Simulation summary

- Cr6C5 [C2/m]: WC formation energy per atom -0.1 eV per atom
- Pb2SnTiO6 [P4mm], started as P4mm: LDA+U calculated direct band gap 2.192 eV
- Ti3VO8 [Cm]: GGA-PBEsol calculated electronic band gap 0.0 eV
- Al4P2AsSb [P-42m]: GGA-PBE electron effective mass 0.20 mₑ
- AuIn [P4/mmm], +3% uniaxial strain along [001]: GGA-PBE average DOS within approximately ±0.2 eV of the Fermi level 0.331 states/eV per atom, strain energy 5.087 meV per atom, uniaxial stress (+ tensile, − compressive) 2.127 GPa
- BaAlSiH [P3m1], -2.4% biaxial strain in the (0001) plane: GW (G₀W₀@LDA) calculated direct band gap 1.531 eV
- CrFeBr6, 2D sheet, +0.8% biaxial strain in its plane: GGA-PBE (remark: not the ground state) calculated electronic band gap 0.5 eV
- PbSnSeTe [R3m], -2.4% biaxial strain in the (0001) plane: LDA V/N 28 Å3/atom
- ZnSnN2 [P3m1]: GGA-PBEsol lowest optical phonon frequency at Γ (imaginary shown as negative) 90.02 cm^-1
- Pb3ZrF10 [Pmmm]: PET-MAD-S 1.6 (machine-learned potential) lowest optical phonon frequency at Γ (imaginary shown as negative) -114.1 cm^-1
- VCl2 [C2/m], -1% biaxial strain in the (001) plane: LDA maximum site-projected spin moment 2.843 μ_B
- Pt3Se4Te2 [P3m1], +2% biaxial strain in the (0001) plane: rev-vdW-DF2 (remark: doubtful) strain energy 8.566 meV per atom